Simulation summary

B on Si's site next to a vacancy of O in HfSiO4 (I41/amd) (charge +2, spin 1/2, about Cs symmetry, nucleus: Hf with 8 O at 2.10 to 2.31 Å, 4.07 Å from the atom with the most spin) was studied in DD-PBE0 on HSE06 geometries, where its atomic spin population (Voronoi partitioning) equals 0.002 electrons.
Within DFT-HSE06, the Be(Ga)–Mn(Ga) pair in gallium(III) nitride (charge +1, spin 1, about Cs symmetry, nucleus: Mn with 4 N at 1.72 to 1.84 Å, part of the defect and with the most spin) is found to have an atomic spin population (Voronoi partitioning) of 2.204 electrons, an integrated s spin density inside the atomic PAW sphere of 0.015 electrons, a PAW-sphere p spin population of the atom of -0.005 electrons and an integrated d spin density inside the atomic PAW sphere of 2.163 electrons.
C on O's site next to Ca on Hf's site in monoclinic HfO2 (P21/c) (charge -1, spin 1/2, on the O site with 3 Hf at a mean 2.08 Å, about C1 symmetry, nucleus: Hf with 6 O at 2.03 to 2.28 Å and 1 C at 2.22 Å, 2.22 Å from the atom with the most spin) was studied in r²SCAN on HSE06 geometries, where its atomic spin population (Voronoi partitioning) equals 0.012 electrons.
Within r²SCAN on HSE06 geometries, the La(Al)–Cu(i) pair in α-aluminum oxide (R-3c, rhombohedral) (charge +3, spin 1, about C1 symmetry, nucleus: O with 4 Al at 1.90 to 2.13 Å and 1 Cu at 1.92 Å, 1.92 Å from the atom with the most spin) is found to have an atomic spin population (Voronoi partitioning) of 0.163 electrons.
Hg on Si's site in 4H-SiC (P63mc) (4H polytype, charge +1, spin 3/2, on the hexagonal site of Si, about C3v symmetry, nucleus: Si with 4 C at 1.86 to 1.88 Å, 1.86 Å from the atom with the most spin, mean of 3 alike, the lower in isotropic coupling's size of 2 such) was studied in r²SCAN on HSE06 geometries, where its atomic spin population (Voronoi partitioning) equals 0.007 electrons.
Within r²SCAN on HSE06 geometries, the Hf(Zr)–La(Zr) pair in monoclinic zirconium dioxide (charge 0, spin 1/2, about C1 symmetry, nucleus: La with 7 O at 2.25 to 2.45 Å, part of the defect, 2.38 Å from the atom with the most spin) (remark: a lower, rearranged state exists) is found to have an atomic spin population (Voronoi partitioning) of 0.023 electrons.
Pd(Sn) in rutile stannic oxide (P4_2/mnm, tetragonal) (charge -1, spin 1/2, about C2h symmetry, nucleus: Sn with 6 O at 2.05 to 2.08 Å, 3.69 Å from the atom with the most spin, mean of 4 alike) was studied in DFT-HSE06, where its atomic spin population (Voronoi partitioning) equals 0.001 electrons and its integrated s spin density inside the atomic PAW sphere equals 0.001 electrons.
The Si(Ga)–Va(Ga) pair in gallium(III) phosphide (charge +1, spin 3/2, about Cs symmetry, nucleus: Si with 4 P at 2.26 to 2.29 Å, part of the defect, 5.97 Å from the atom with the most spin) was studied in PBEsol on HSE06 geometries (remark: the ground state is unsure; not a gapped ground state in this method), where its atomic spin population (Voronoi partitioning) equals 0.018 electrons.
The N(O)–Li(i) pair in alpha-quartz silicon dioxide (P3_221, trigonal) (charge +1, spin 1/2, about C1 symmetry, nucleus: Si with 3 O at 1.59 to 1.64 Å, 1 N at 1.72 Å and 1 Li at 2.58 Å, 1.72 Å from the atom with the most spin) was studied in DD-PBE0 on HSE06 geometries, where its atomic spin population (Voronoi partitioning) equals 0.006 electrons.
The C(Ge)–H(i) pair in germanium (at the measured lattice, charge 0, spin 1/2, about C3v symmetry, nucleus: Ge with 4 Ge at 2.44 to 2.45 Å, 7.74 Å from the atom with the most spin, mean of 3 alike) was studied in DD-PBE0 on HSE06 geometries, where its atomic spin population (Voronoi partitioning) equals 0.010 electrons.
Within DD-PBE0 on HSE06 geometries, Ni on Si's site in zinc-blende SiGe (F-43m) (an ordered alloy, charge +1, spin 1/2, about C3v symmetry, nucleus: Si with 4 Ge at 2.40 to 2.41 Å, 3.91 Å from the atom with the most spin, mean of 3 alike) (remark: sensitive to the k-mesh) is found to have an atomic spin population (Voronoi partitioning) of 0.022 electrons.
The Al(Si)–Y(Zr) pair in zircon (ZrSiO4) (charge -1, spin 1/2, about Cs symmetry, nucleus: Y with 8 O at 2.18 to 2.41 Å, part of the defect, 2.3 Å from the atom with the most spin) was studied in r²SCAN on HSE06 geometries, where its atomic spin population (Voronoi partitioning) equals -0.005 electrons.
The Pt(Si)–Se(Si) pair in silicon (charge 0, spin 1, about C3v symmetry, nucleus: Si with 1 Pt at 2.32 Å and 3 Si at 2.34 to 2.36 Å, 2.32 Å from the atom with the most spin, mean of 3 alike) was studied in PBEsol on HSE06 geometries (remark: the ground state is unsure; a mean over unlike nuclei or directions; not a gapped ground state in this method; sensitive to the k-mesh), where its atomic spin population (Voronoi partitioning) equals 0.088 electrons.
Ti on Ga's site next to interstitial H in β-Ga2O3 (C2/m) (charge +1, spin 1/2, on the Ga site with 6 O at a mean 2.00 Å, about C1 symmetry, nucleus: Ti with 6 O at 1.95 to 2.21 Å, part of the defect and with the most spin) was studied in PBEsol on HSE06 geometries, where its atomic spin population (Voronoi partitioning) equals 0.768 electrons.
The Al(Hf)–Si(Hf) pair in ordered Hf0.5Zr0.5O2 (Pc, monoclinic) (polar orthorhombic phase, Hf and Zr in alternate (001) planes, charge 0, spin 1/2, about C1 symmetry, nucleus: Si with 4 O at 1.67 to 1.70 Å, part of the defect, 2.86 Å from the atom with the most spin) was studied in r²SCAN on HSE06 geometries (remark: a lower, rearranged state exists), where its atomic spin population (Voronoi partitioning) equals -0.001 electrons.
Ni(Ti) in anatase (titania) (charge -2, spin 1, about D2d symmetry, nucleus: Ti with 6 O at 1.86 to 2.03 Å, 2.99 Å from the atom with the most spin, mean of 4 alike) was studied in PBEsol on HSE06 geometries, where its atomic spin population (Voronoi partitioning) equals 0.004 electrons.
The O(P)–Va(In) pair in indium(III) phosphide (charge -1, spin 1/2, about Cs symmetry, nucleus: P with 4 In at 2.56 to 2.57 Å, 4.05 Å from the atom with the most spin) was studied in DD-PBE0 on HSE06 geometries, where its atomic spin population (Voronoi partitioning) equals 0.041 electrons.
Ga(C) in carbon (Fd-3m, cubic) (charge +1, spin 1, about C3v symmetry, nucleus: C with 4 C at 1.53 to 1.54 Å, 2.35 Å from the atom with the most spin, mean of 6 alike) was studied in r²SCAN on HSE06 geometries (remark: probably depends on the cell's size), where its atomic spin population (Voronoi partitioning) equals 0.034 electrons.
Ni on Y's site in cubic Y2O3 (Ia-3) (charge -2, spin 1/2, on the Y site with 6 O at a mean 2.28 Å, about C1 symmetry, nucleus: Y with 6 O at 2.22 to 2.33 Å, 3.24 Å from the atom with the most spin) was studied in PBEsol on HSE06 geometries, where its atomic spin population (Voronoi partitioning) equals -0.009 electrons.
Within DD-PBE0 on HSE06 geometries, the Hf(Si)–O(i) pair in β-silicon nitride (charge -1, spin 1/2, about C1 symmetry, nucleus: Hf with 4 N at 1.99 to 2.08 Å and 1 O at 2.04 Å, part of the defect, 2.04 Å from the atom with the most spin) (remark: this charge is never the stable one) is found to have an atomic spin population (Voronoi partitioning) of -0.013 electrons.